Computed values

At the hybrid DFT (HSE06) level, RbAg3Se2 in C2/m, #12 shows a minimum interatomic distance of 2.609 angstrom.
At the hybrid DFT (HSE06) level, Sr2In2O5 in C2/m, #12 shows a minimum interatomic distance of 2.124 angstrom.
According to DFT (r2SCAN), Ta2NiGe in P21/m, #11 has a minimum interatomic distance of 2.318 angstrom.
According to DFT (r2SCAN), Y3Sc2InN6 in C2/m, #12 has a minimum interatomic distance of 2.234 angstrom.
According to DFT (r2SCAN), Ba5As2 in C2/c, #15 has a minimum interatomic distance of 3.329 angstrom.
According to DFT (PBEsol), La2IrPd in P21/m, #11 has a minimum interatomic distance of 2.928 angstrom.
At the DFT (PBEsol) level, Co7Ga3 in C2/m, #12 shows a minimum interatomic distance of 2.370 angstrom.
According to DFT (r2SCAN), Ti3C2O in C2/m has a minimum interatomic distance of 2.092 angstrom.
At the DFT (r2SCAN) level, Pd3AgTe in P21/m, #11 shows a minimum interatomic distance of 2.697 angstrom.
At the DFT (r2SCAN) level, PtNiGa in C2/m, #12 shows a minimum interatomic distance of 2.543 angstrom.
According to DFT (r2SCAN), LaNb2O6 in C2/m, #12 has a minimum interatomic distance of 1.879 angstrom.
According to DFT (r2SCAN), UCuO4 in P21/c, #14 has a minimum interatomic distance of 1.909 angstrom.
According to DFT (r2SCAN), SrZn3 in C2/m, #12 has a minimum interatomic distance of 2.634 angstrom.
According to hybrid DFT (HSE06), Zn4SSe3 in Cm has a minimum interatomic distance of 2.355 angstrom.
According to DFT (r2SCAN), Au5Ag2 in C2/c, #15 has a minimum interatomic distance of 2.882 angstrom.
According to DFT (PBEsol), Co3Ag2Al in C2/m has a minimum interatomic distance of 2.392 angstrom.
At the hybrid DFT (HSE06) level, gallium diiodide in C2, #5 shows a minimum interatomic distance of 2.558 angstrom.
According to DFT (r2SCAN), Bi3Te2Se2 in C2/m has a minimum interatomic distance of 2.929 angstrom.
According to DFT (PBEsol), In2ZrCl6 in C2/m, #12 has a minimum interatomic distance of 2.457 angstrom.
At the DFT (r2SCAN) level, Au3Cu7 in C2/m shows a minimum interatomic distance of 2.602 angstrom.
According to DFT (r2SCAN), Fe4ZnGa in C2/m has a minimum interatomic distance of 2.458 angstrom.
At the DFT (r2SCAN) level, Ca2Hf3O8 in C2/m, #12 shows a minimum interatomic distance of 2.023 angstrom.
According to hybrid DFT (HSE06), Sr6S5Se in C2/m, #12 has a minimum interatomic distance of 2.989 angstrom.
According to DFT (r2SCAN), ordered Zr0.5Ti0.5MoC2 in C2/m, #12 has a minimum interatomic distance of 2.107 angstrom.